Relaxed structures from a DFT study of Cu substituting for Co at the coincidence interface of Si-terminated CoSi2(111) with Ru(0001)

They can include metastable forms and reference structures, such as a clean host or a free molecule. Learned potentials proposed many of the starting structures, and made any amorphous part.

A periodic cell (Co34CuRu52Si70), relaxed in r2SCAN with the first 34 atoms held:
157
Lattice="9.3964 3.255 0 -7.5171 6.51 0 5.6379 -1.085 23.7908" pbc="T T T"
Ru 3.912 2.855 18.976
Ru 2.38 4.944 18.976
Ru 4.955 5.226 18.976
Ru 8.289 0.727 19.127
Ru 1.214 2.445 19.085
Ru 6.659 3.095 19.085
Ru 12.126 3.571 19.127
Ru 7.745 5.472 19.127
Ru 3.374 7.486 19.085
Ru 5.478 0.576 19.239
Ru -0.377 4.727 19.239
Ru 6.146 7.722 19.239
Ru 9.387 3.257 19.702
Si 7.393 1.989 21.032
Si 11.482 2.164 21.032
Si -1.889 5.427 21.043
Si 9.285 5.617 21.032
Si 3.792 1.95 21.06
Si 1.656 5.5 21.06
Si 5.798 5.575 21.06
Co 3.749 4.342 21.362
Co 9.461 1.158 21.522
Co 7.531 4.242 21.522
Co 11.167 4.371 21.522
Co 5.596 1.034 21.928
Co -0.04 4.396 21.928
Co 5.69 7.596 21.928
Si 1.897 3.27 22.482
Si 5.603 3.274 22.482
Si 9.387 3.257 22.494
Si 3.747 6.482 22.482
Si 7.528 0.05 22.628
Si 13.093 3.25 22.628
Si 7.539 6.47 22.628
Si -1.889 5.428 0.124
Si 3.77 2.185 0.17
Si 1.869 5.404 0.171
Si 5.607 5.44 0.17
Si -0.012 2.174 0.363
Si -5.647 5.43 0.364
Si -0.009 8.682 0.363
Co -3.724 4.33 0.972
Co 3.748 4.341 0.956
Co -0.024 4.388 0.973
Co -1.922 7.564 0.973
Co 1.912 1.112 1.075
Co 7.464 4.367 1.075
Co 1.87 7.549 1.074
Si 5.595 3.233 1.777
Si -1.875 3.283 1.814
Si 1.864 3.296 1.776
Si 9.386 3.257 1.811
Si -3.753 6.484 1.812
Si -0.04 6.512 1.814
Si 3.784 6.494 1.776
Si -3.766 4.343 3.305
Si -0.01 4.347 3.305
Si 3.749 4.344 3.281
Si -1.891 7.598 3.305
Si 1.879 1.087 3.357
Si 7.505 4.354 3.357
Si 1.863 7.593 3.356
Co -1.894 3.273 4.109
Co 1.881 3.264 4.064
Co 5.617 3.265 4.066
Co 9.386 3.258 4.09
Co -3.754 6.51 4.108
Co -0.02 6.502 4.109
Co 3.747 6.499 4.064
Si -0.006 2.181 4.821
Si 7.495 2.171 4.821
Si 3.753 8.672 4.82
Si 3.754 2.175 4.869
Si -1.891 5.427 4.898
Si 1.868 5.419 4.869
Si 5.621 5.431 4.869
Si -1.923 3.277 6.397
Si 1.893 3.257 6.352
Si 5.617 3.283 6.354
Si 9.387 3.259 6.366
Si -3.737 6.535 6.397
Si -0.007 6.476 6.398
Si 3.735 6.494 6.352
Co 7.464 2.15 7.104
Co -0.009 2.221 7.105
Co 3.79 8.658 7.104
Co 3.782 2.207 7.203
Co -1.889 5.429 7.229
Co 1.883 5.381 7.202
Co 5.581 5.441 7.203
Si 1.864 1.084 7.816
Si 7.511 4.339 7.816
Si 1.869 7.602 7.815
Si 5.615 1.07 8.007
Si 3.749 4.342 8.016
Si -0.019 4.361 8.005
Si 5.648 7.596 8.006
Si 7.494 2.13 9.338
Si -0.042 2.206 9.338
Si 3.792 8.694 9.338
Si 3.745 2.127 9.459
Si -1.889 5.428 9.498
Si 1.83 5.455 9.457
Si 5.67 5.45 9.457
Co 1.811 1.08 10.049
Co 7.54 4.298 10.049
Co 1.891 7.651 10.048
Co 5.541 1.029 10.458
Co -0.016 4.447 10.457
Co 5.721 7.552 10.458
Cu 3.747 4.343 10.724
Si 9.384 3.257 10.938
Si 3.527 -0.002 10.967
Si 1.605 3.023 11.021
Si 5.958 3.147 11.018
Si 7.62 6.324 10.968
Si 0.099 6.705 10.969
Si 3.677 6.856 11.018
Ru -1.891 5.43 12.264
Ru 1.35 0.96 12.75
Ru 7.874 3.958 12.749
Ru 2.017 8.108 12.749
Ru 4.119 1.198 12.915
Ru 6.726 1.436 12.874
Ru -0.259 3.218 12.875
Ru 0.839 5.59 12.916
Ru 6.285 6.237 12.917
Ru 4.775 8.373 12.874
Ru 2.535 3.45 13.042
Ru 5.127 3.739 13.041
Ru 3.582 5.838 13.041
Ru 2.741 0.244 14.92
Ru 1.119 2.446 14.948
Ru 6.705 3.01 14.947
Ru 9.386 3.256 14.874
Ru 7.8 5.516 14.921
Ru 0.705 7.262 14.921
Ru 3.423 7.568 14.946
Ru 5.504 0.449 14.962
Ru 3.923 2.697 15.041
Ru -0.498 4.768 14.965
Ru 2.24 5.012 15.042
Ru 5.084 5.314 15.042
Ru 6.242 7.809 14.962
Ru 9.505 1.722 17.044
Ru 2.414 3.372 16.971
Ru 5.255 3.672 16.971
Ru 7.995 3.921 17.042
Ru 10.655 4.127 17.045
Ru 3.575 5.986 16.972
Ru 4.073 1.115 17.061
Ru 6.792 1.422 17.081
Ru -0.304 3.166 17.081
Ru -1.89 5.428 17.13
Ru 0.791 5.675 17.06
Ru 6.379 6.238 17.06
Ru 4.754 8.441 17.081

A periodic cell (Co34CuRu52Si70), relaxed in r2SCAN with the first 34 atoms held:
157
Lattice="9.3964 3.255 0 -7.5171 6.51 0 5.6379 -1.085 23.7908" pbc="T T T"
Ru 3.912 2.855 18.976
Ru 2.38 4.944 18.976
Ru 4.955 5.226 18.976
Ru 8.289 0.727 19.127
Ru 1.214 2.445 19.085
Ru 6.659 3.095 19.085
Ru 12.126 3.571 19.127
Ru 7.745 5.472 19.127
Ru 3.374 7.486 19.085
Ru 5.478 0.576 19.239
Ru -0.377 4.727 19.239
Ru 6.146 7.722 19.239
Ru 9.387 3.257 19.702
Si 7.393 1.989 21.032
Si 11.482 2.164 21.032
Si -1.889 5.427 21.043
Si 9.285 5.617 21.032
Si 3.792 1.95 21.06
Si 1.656 5.5 21.06
Si 5.798 5.575 21.06
Co 3.749 4.342 21.362
Co 9.461 1.158 21.522
Co 7.531 4.242 21.522
Co 11.167 4.371 21.522
Co 5.596 1.034 21.928
Co -0.04 4.396 21.928
Co 5.69 7.596 21.928
Si 1.897 3.27 22.482
Si 5.603 3.274 22.482
Si 9.387 3.257 22.494
Si 3.747 6.482 22.482
Si 7.528 0.05 22.628
Si 13.093 3.25 22.628
Si 7.539 6.47 22.628
Si -1.894 5.43 0.126
Si 3.766 2.187 0.172
Si 1.865 5.405 0.173
Si 5.603 5.441 0.173
Si -0.018 2.176 0.365
Si -5.653 5.434 0.365
Si -0.014 8.682 0.365
Co -3.73 4.332 0.974
Co 3.743 4.343 0.963
Co -0.03 4.391 0.975
Co -1.927 7.566 0.975
Co 1.904 1.116 1.077
Co 7.458 4.367 1.078
Co 1.865 7.551 1.077
Si 5.589 3.235 1.786
Si -1.882 3.284 1.815
Si 1.856 3.299 1.786
Si 9.379 3.259 1.814
Si -3.762 6.487 1.812
Si -0.046 6.515 1.818
Si 3.777 6.496 1.786
Si -3.777 4.347 3.307
Si 3.736 4.346 3.29
Si -0.025 4.353 3.31
Si -1.905 7.603 3.309
Si 1.865 1.094 3.361
Si 7.49 4.355 3.363
Si 1.855 7.594 3.362
Co -1.909 3.274 4.111
Co 1.862 3.271 4.077
Co 5.602 3.267 4.08
Co 9.373 3.261 4.095
Co -3.77 6.514 4.106
Co -0.033 6.512 4.113
Co 3.742 6.5 4.079
Si -0.021 2.185 4.833
Si 7.483 2.175 4.836
Si 3.741 8.675 4.826
Si 3.733 2.178 4.877
Si -1.905 5.434 4.893
Si 1.855 5.428 4.878
Si 5.609 5.431 4.892
Si -1.945 3.29 6.395
Si 1.869 3.266 6.372
Si 5.582 3.284 6.37
Si 9.375 3.26 6.37
Si -3.759 6.539 6.396
Si -0.024 6.491 6.402
Si 3.728 6.492 6.375
Co -0.044 2.225 7.121
Co 7.441 2.167 7.127
Co 3.77 8.667 7.111
Co 3.751 2.208 7.213
Co -1.909 5.431 7.22
Co 1.866 5.399 7.208
Co 5.577 5.434 7.244
Si 1.843 1.091 7.826
Si 7.493 4.346 7.776
Si 1.854 7.605 7.826
Si 5.573 1.072 7.999
Si -0.024 4.384 7.999
Si 5.625 7.601 8.007
Si 3.716 4.342 8.05
Si 3.772 8.699 9.35
Si 7.445 2.07 9.357
Si -0.026 2.255 9.353
Si 3.716 2.198 9.499
Si -1.91 5.426 9.482
Si 1.88 5.425 9.498
Si 5.508 5.462 9.51
Co 1.772 1.096 10.056
Cu 7.519 4.285 10.121
Co 1.863 7.666 10.055
Co 5.543 1.006 10.44
Co -0.036 4.426 10.436
Co 5.692 7.579 10.453
Co 3.738 4.361 10.618
Si 1.704 3.114 10.941
Si 5.734 3.138 10.939
Si 3.501 0.024 10.965
Si 9.438 3.221 11.001
Si 7.588 6.413 10.98
Si 0.089 6.671 10.965
Si 3.655 6.765 10.953
Ru -1.889 5.433 12.283
Ru 1.369 0.97 12.764
Ru 7.881 3.953 12.755
Ru 2.026 8.087 12.768
Ru 4.134 1.201 12.909
Ru 6.731 1.445 12.866
Ru -0.245 3.207 12.869
Ru 0.843 5.584 12.913
Ru 6.287 6.234 12.922
Ru 4.77 8.365 12.869
Ru 2.549 3.458 13.023
Ru 5.131 3.749 13.032
Ru 3.593 5.827 13.025
Ru 2.751 0.243 14.917
Ru 1.122 2.45 14.945
Ru 6.713 3.008 14.943
Ru 9.39 3.257 14.875
Ru 7.806 5.515 14.918
Ru 0.703 7.258 14.92
Ru 3.432 7.566 14.945
Ru 5.513 0.451 14.956
Ru 3.926 2.7 15.03
Ru -0.494 4.762 14.956
Ru 2.248 5.013 15.032
Ru 5.088 5.314 15.041
Ru 6.24 7.813 14.959
Ru 9.508 1.719 17.041
Ru 2.417 3.374 16.967
Ru 5.258 3.67 16.969
Ru 7.997 3.921 17.044
Ru 10.661 4.131 17.041
Ru 3.577 5.985 16.971
Ru 4.075 1.116 17.056
Ru 6.795 1.422 17.081
Ru -0.301 3.165 17.081
Ru -1.886 5.428 17.127
Ru 0.795 5.673 17.056
Ru 6.382 6.238 17.058
Ru 4.756 8.441 17.081

A periodic cell (Co34CuRu52Si70), relaxed in r2SCAN with the first 34 atoms held:
157
Lattice="9.3964 3.255 0 -7.5171 6.51 0 5.6379 -1.085 23.7908" pbc="T T T"
Ru 3.912 2.855 18.976
Ru 2.38 4.944 18.976
Ru 4.955 5.226 18.976
Ru 8.289 0.727 19.127
Ru 1.214 2.445 19.085
Ru 6.659 3.095 19.085
Ru 12.126 3.571 19.127
Ru 7.745 5.472 19.127
Ru 3.374 7.486 19.085
Ru 5.478 0.576 19.239
Ru -0.377 4.727 19.239
Ru 6.146 7.722 19.239
Ru 9.387 3.257 19.702
Si 7.393 1.989 21.032
Si 11.482 2.164 21.032
Si -1.889 5.427 21.043
Si 9.285 5.617 21.032
Si 3.792 1.95 21.06
Si 1.656 5.5 21.06
Si 5.798 5.575 21.06
Co 3.749 4.342 21.362
Co 9.461 1.158 21.522
Co 7.531 4.242 21.522
Co 11.167 4.371 21.522
Co 5.596 1.034 21.928
Co -0.04 4.396 21.928
Co 5.69 7.596 21.928
Si 1.897 3.27 22.482
Si 5.603 3.274 22.482
Si 9.387 3.257 22.494
Si 3.747 6.482 22.482
Si 7.528 0.05 22.628
Si 13.093 3.25 22.628
Si 7.539 6.47 22.628
Si -1.896 5.427 0.124
Si 3.764 2.184 0.171
Si 1.863 5.403 0.172
Si 5.601 5.438 0.17
Si -0.021 2.173 0.364
Si -5.656 5.43 0.366
Si -0.017 8.68 0.364
Co -3.733 4.329 0.971
Co 3.741 4.339 0.96
Co -0.032 4.387 0.974
Co -1.929 7.562 0.974
Co 1.902 1.112 1.076
Co 7.454 4.364 1.076
Co 1.861 7.548 1.076
Si 5.587 3.231 1.784
Si -1.886 3.28 1.812
Si 1.853 3.294 1.781
Si 9.375 3.255 1.812
Si -3.764 6.483 1.812
Si -0.049 6.51 1.818
Si 3.774 6.492 1.779
Si -3.784 4.339 3.305
Si -0.028 4.344 3.306
Si 3.731 4.339 3.285
Si -1.911 7.596 3.307
Si 1.86 1.086 3.359
Si 7.485 4.349 3.359
Si 1.842 7.585 3.359
Co -1.913 3.269 4.107
Co 1.86 3.263 4.072
Co 5.596 3.261 4.078
Co 9.367 3.252 4.092
Co -3.776 6.505 4.105
Co -0.044 6.498 4.115
Co 3.729 6.494 4.069
Si -0.026 2.176 4.819
Si 7.475 2.167 4.824
Si 3.733 8.667 4.821
Si 3.73 2.17 4.875
Si -1.914 5.423 4.901
Si 1.845 5.418 4.876
Si 5.601 5.425 4.877
Si -1.951 3.268 6.392
Si 1.866 3.254 6.364
Si 5.583 3.281 6.37
Si 9.355 3.25 6.369
Si -3.763 6.534 6.392
Si -0.036 6.467 6.403
Si 3.702 6.481 6.358
Co 7.431 2.14 7.107
Co -0.047 2.215 7.101
Co 3.763 8.652 7.103
Co 3.747 2.198 7.211
Co -1.919 5.419 7.238
Co 1.854 5.379 7.213
Co 5.553 5.437 7.217
Si 1.83 1.089 7.809
Si 7.48 4.328 7.819
Si 1.831 7.592 7.815
Si 5.572 1.076 8.009
Si -0.032 4.35 8.007
Si 3.709 4.329 8.048
Si 5.609 7.586 7.958
Si -0.072 2.198 9.339
Si 3.699 8.717 9.32
Si 7.45 2.112 9.352
Si 3.718 2.203 9.501
Si 5.566 5.336 9.48
Si 1.858 5.392 9.501
Si -1.857 5.458 9.483
Co 1.77 1.082 10.036
Co 7.499 4.268 10.049
Co 1.854 7.643 10.048
Co 5.508 1.002 10.465
Co -0.064 4.409 10.451
Cu 5.713 7.538 10.495
Co 3.73 4.351 10.623
Si 1.681 3.091 10.938
Si 5.811 3.158 10.94
Si 9.361 3.252 10.939
Si 3.452 0.069 11.019
Si 0.067 6.673 10.956
Si 3.599 6.725 10.956
Si 7.668 6.211 11.054
Ru -1.881 5.424 12.261
Ru 1.369 0.96 12.736
Ru 7.875 3.963 12.748
Ru 2.026 8.108 12.751
Ru 4.145 1.206 12.935
Ru 6.733 1.44 12.868
Ru -0.22 3.223 12.891
Ru 0.84 5.596 12.909
Ru 6.292 6.236 12.943
Ru 4.763 8.366 12.871
Ru 2.554 3.458 13.015
Ru 5.127 3.747 13.025
Ru 3.598 5.828 13.034
Ru 2.748 0.239 14.922
Ru 1.135 2.441 14.941
Ru 6.713 3.011 14.942
Ru 9.394 3.259 14.866
Ru 7.807 5.518 14.927
Ru 0.709 7.262 14.916
Ru 3.427 7.569 14.947
Ru 5.52 0.452 14.97
Ru 3.924 2.71 15.033
Ru -0.493 4.774 14.964
Ru 2.244 5.01 15.03
Ru 5.091 5.306 15.047
Ru 6.243 7.817 14.967
Ru 9.507 1.723 17.044
Ru 2.415 3.376 16.969
Ru 5.261 3.668 16.972
Ru 8 3.919 17.044
Ru 10.66 4.13 17.044
Ru 3.576 5.984 16.969
Ru 4.074 1.12 17.057
Ru 6.798 1.425 17.08
Ru -0.297 3.166 17.078
Ru -1.887 5.429 17.136
Ru 0.797 5.676 17.058
Ru 6.38 6.24 17.061
Ru 4.757 8.441 17.082

A slab (Co34CuRu52Si70), relaxed in r2SCAN with the first 34 atoms held:
157
Lattice="9.3964 3.255 0 -7.5171 6.51 0 0 0 34.78" pbc="T T F"
Ru 3.912 2.855 12.574
Ru 2.38 4.944 12.574
Ru 4.955 5.226 12.574
Ru -1.651 2.217 12.725
Ru 1.214 2.445 12.683
Ru 6.659 3.095 12.683
Ru -4.788 6.826 12.725
Ru 0.772 7.237 12.725
Ru 3.374 7.486 12.683
Ru -3.25 4.467 12.837
Ru -0.377 4.727 12.837
Ru -2.039 7.086 12.837
Ru 9.387 3.257 13.3
Si -0.111 2.362 14.631
Si -5.432 5.419 14.631
Si -1.889 5.427 14.641
Si -0.124 8.499 14.631
Si 3.792 1.951 14.658
Si 1.656 5.5 14.658
Si 5.798 5.575 14.658
Co 3.749 4.342 14.96
Co 1.771 1.116 15.12
Co 7.531 4.242 15.12
Co 1.944 7.668 15.12
Co -3.706 4.341 15.526
Co -0.04 4.396 15.526
Co -1.921 7.544 15.526
Si 1.897 3.27 16.08
Si 5.603 3.274 16.08
Si 9.387 3.257 16.092
Si 3.747 6.482 16.08
Si -1.857 3.215 16.226
Si -3.821 6.505 16.226
Si 0.011 6.56 16.226
Ru 1.297 0.908 6.505
Ru -3.039 2.942 6.517
Ru -0.306 3.17 6.52
Ru 2.449 3.412 6.504
Ru 5.206 3.677 6.503
Ru 7.95 3.932 6.504
Ru -4.631 5.183 6.52
Ru -1.886 5.425 6.523
Ru 0.841 5.671 6.517
Ru 3.6 5.933 6.504
Ru -3.463 7.665 6.517
Ru -0.722 7.923 6.519
Ru 2.006 8.181 6.505
Ru -1.592 2.255 8.539
Ru 1.123 2.482 8.517
Ru 3.912 2.736 8.514
Ru 6.674 2.994 8.517
Ru 9.387 3.256 8.533
Ru 2.28 5.003 8.514
Ru 5.059 5.282 8.514
Ru -4.779 6.754 8.539
Ru 0.709 7.266 8.539
Ru 3.455 7.546 8.518
Ru -3.184 4.534 8.562
Ru -0.466 4.75 8.562
Ru -2.012 6.995 8.561
Ru 2.43 3.394 10.542
Ru 5.231 3.674 10.542
Ru 3.588 5.96 10.542
Ru -3.04 2.961 10.634
Ru 0.824 5.664 10.634
Ru -3.448 7.659 10.634
Ru 1.266 0.893 10.66
Ru -0.296 3.168 10.681
Ru 7.978 3.916 10.661
Ru -4.642 5.178 10.681
Ru -1.888 5.428 10.723
Ru -0.728 7.937 10.682
Ru 2.003 8.217 10.661
Si 3.748 4.342 17.513
Si 1.848 1.098 17.563
Si 7.508 4.319 17.564
Si 1.889 7.61 17.564
Si -3.767 4.338 17.753
Si -0.008 4.346 17.753
Si -1.894 7.597 17.753
Co 1.916 3.243 18.366
Co 5.614 3.304 18.367
Co 9.386 3.257 18.359
Co 3.713 6.477 18.367
Co -1.885 3.21 18.473
Co -3.812 6.531 18.473
Co 0.028 6.539 18.474
Si 0.028 2.157 19.177
Si 3.766 2.192 19.204
Si -5.678 5.4 19.177
Si -1.889 5.426 19.21
Si 1.88 5.398 19.204
Si 5.6 5.431 19.205
Si -0.018 8.72 19.177
Si 1.876 3.252 20.705
Si 5.627 3.263 20.706
Si 9.387 3.255 20.695
Si 3.743 6.505 20.706
Si -1.889 3.253 20.762
Si -3.77 6.51 20.761
Si -0.009 6.512 20.762
Co 0 2.162 21.471
Co 3.752 2.176 21.497
Co -5.66 5.418 21.472
Co -1.89 5.424 21.498
Co 1.872 5.418 21.497
Co 5.62 5.425 21.498
Co -0.009 8.692 21.472
Si 1.871 1.079 22.253
Si -3.777 4.339 22.251
Si -0.009 4.332 22.251
Si 3.747 4.338 22.251
Si 7.507 4.343 22.254
Si -1.887 7.599 22.252
Si 1.863 7.592 22.254
Si -0.004 2.168 23.774
Si 3.742 2.161 23.801
Si -5.65 5.415 23.774
Si -1.891 5.422 23.795
Si 1.866 5.429 23.802
Si 5.635 5.419 23.802
Si -0.015 8.683 23.775
Co 3.748 4.335 24.545
Co 1.862 1.068 24.56
Co -3.776 4.34 24.55
Co -0.012 4.328 24.55
Co 7.522 4.336 24.562
Co -1.882 7.595 24.551
Co 1.861 7.603 24.562
Si 1.875 3.25 25.336
Si -1.894 3.259 25.342
Si 5.626 3.253 25.337
Si -3.756 6.504 25.34
Si -0.015 6.495 25.342
Si 3.748 6.499 25.337
Si 1.87 9.759 25.315
Si 1.897 1.087 26.849
Si -3.767 4.334 26.848
Si -0.01 4.336 26.848
Si -1.89 7.589 26.848
Si 3.749 4.335 26.856
Si 7.487 4.356 26.85
Si 1.861 7.563 26.851
Co -1.894 3.242 27.633
Co 1.877 3.225 27.627
Co 5.646 3.268 27.628
Co -3.772 6.512 27.631
Co -0.001 6.503 27.632
Co 3.724 6.509 27.627
Cu 1.869 9.759 27.814
Si 3.779 2.178 28.277
Si -1.89 5.42 28.276
Si 1.865 5.387 28.278
Si 5.601 5.441 28.279
Si -0.01 2.288 28.369
Si -5.542 5.359 28.367
Si -0.115 8.612 28.368

A slab (Co34CuRu52Si70), relaxed in r2SCAN with the first 34 atoms held:
157
Lattice="9.3964 3.255 0 -7.5171 6.51 0 0 0 34.78" pbc="T T F"
Ru 3.912 2.855 12.574
Ru 2.38 4.944 12.574
Ru 4.955 5.226 12.574
Ru -1.651 2.217 12.725
Ru 1.214 2.445 12.683
Ru 6.659 3.095 12.683
Ru -4.788 6.826 12.725
Ru 0.772 7.237 12.725
Ru 3.374 7.486 12.683
Ru -3.25 4.467 12.837
Ru -0.377 4.727 12.837
Ru -2.039 7.086 12.837
Ru 9.387 3.257 13.3
Si -0.111 2.362 14.631
Si -5.432 5.419 14.631
Si -1.889 5.427 14.641
Si -0.124 8.499 14.631
Si 3.792 1.951 14.658
Si 1.656 5.5 14.658
Si 5.798 5.575 14.658
Co 3.749 4.342 14.96
Co 1.771 1.116 15.12
Co 7.531 4.242 15.12
Co 1.944 7.668 15.12
Co -3.706 4.341 15.526
Co -0.04 4.396 15.526
Co -1.921 7.544 15.526
Si 1.897 3.27 16.08
Si 5.603 3.274 16.08
Si 9.387 3.257 16.092
Si 3.747 6.482 16.08
Si -1.857 3.215 16.226
Si -3.821 6.505 16.226
Si 0.011 6.56 16.226
Cu 3.755 4.345 4.587
Ru 1.307 0.911 6.505
Ru -3.05 2.932 6.51
Ru -0.301 3.174 6.521
Ru 2.414 3.386 6.492
Ru 5.248 3.654 6.491
Ru 7.941 3.94 6.504
Ru -4.632 5.178 6.522
Ru -1.888 5.423 6.521
Ru 0.855 5.663 6.51
Ru 3.591 5.98 6.492
Ru -3.463 7.681 6.51
Ru -0.728 7.928 6.52
Ru 2.006 8.169 6.505
Ru -1.592 2.257 8.539
Ru 1.108 2.47 8.531
Ru 3.913 2.74 8.51
Ru 6.693 2.987 8.531
Ru 9.387 3.256 8.529
Ru 2.283 5 8.51
Ru 5.054 5.28 8.509
Ru -4.776 6.754 8.539
Ru 0.707 7.263 8.538
Ru 3.451 7.565 8.532
Ru -3.182 4.533 8.559
Ru -0.468 4.751 8.559
Ru -2.013 6.993 8.558
Ru 2.43 3.392 10.539
Ru 5.232 3.675 10.539
Ru 3.587 5.96 10.539
Ru -3.042 2.961 10.63
Ru 0.825 5.662 10.631
Ru -3.447 7.661 10.63
Ru 1.266 0.889 10.664
Ru -0.298 3.17 10.683
Ru 7.98 3.918 10.665
Ru -4.638 5.178 10.683
Ru -1.889 5.428 10.723
Ru -0.729 7.934 10.684
Ru 2 8.219 10.664
Si 3.747 4.342 17.513
Si 1.847 1.097 17.562
Si 7.507 4.318 17.563
Si 1.888 7.61 17.562
Si -3.769 4.338 17.753
Si -0.01 4.345 17.753
Si -1.895 7.597 17.753
Co 1.915 3.243 18.367
Co 5.613 3.303 18.368
Co 9.384 3.256 18.355
Co 3.712 6.476 18.368
Co -1.887 3.208 18.472
Co -3.814 6.531 18.472
Co 0.028 6.539 18.473
Si 0.026 2.155 19.178
Si 3.764 2.192 19.207
Si -5.681 5.4 19.178
Si -1.891 5.425 19.208
Si 1.878 5.398 19.206
Si 5.599 5.429 19.207
Si -0.019 8.72 19.179
Si 1.872 3.253 20.706
Si 5.623 3.261 20.706
Si 9.383 3.254 20.686
Si 3.742 6.505 20.706
Si -1.891 3.253 20.759
Si -3.774 6.509 20.759
Si -0.012 6.512 20.759
Co -0.004 2.16 21.471
Co 3.746 2.174 21.502
Co -5.664 5.419 21.472
Co -1.893 5.424 21.494
Co 1.87 5.42 21.502
Co 5.62 5.422 21.503
Co -0.012 8.691 21.472
Si -3.78 4.339 22.249
Si -0.011 4.331 22.248
Si -1.89 7.599 22.25
Si 1.866 1.078 22.254
Si 3.744 4.338 22.251
Si 7.505 4.341 22.255
Si 1.861 7.593 22.255
Si -0.003 2.17 23.767
Si 3.733 2.158 23.804
Si -5.654 5.41 23.767
Si -1.894 5.422 23.791
Si 1.863 5.434 23.805
Si 5.637 5.415 23.806
Si -0.024 8.684 23.767
Co 3.744 4.335 24.547
Co 1.85 1.057 24.568
Co -3.779 4.338 24.55
Co -0.015 4.329 24.55
Co 7.531 4.334 24.571
Co -1.888 7.594 24.551
Co 1.852 7.614 24.57
Si 1.874 3.245 25.319
Si -1.901 3.26 25.327
Si 5.623 3.259 25.321
Si -3.76 6.506 25.326
Si -0.018 6.492 25.328
Si 3.737 6.498 25.32
Si 1.867 9.758 25.334
Si -3.764 4.327 26.843
Si -0.014 4.346 26.842
Si 3.744 4.333 26.85
Si -1.906 7.584 26.843
Si 1.834 1.044 26.851
Si 7.547 4.329 26.853
Si 1.847 7.637 26.855
Co -1.897 3.22 27.622
Co 1.88 3.181 27.612
Co 5.674 3.296 27.614
Co -3.799 6.521 27.621
Co 0.011 6.515 27.622
Co 3.678 6.522 27.612
Si 1.855 5.343 28.25
Si 3.815 2.194 28.251
Si -0.012 2.29 28.274
Si -5.548 5.353 28.27
Si -1.896 5.42 28.263
Si 5.562 5.466 28.252
Si -0.125 8.612 28.275
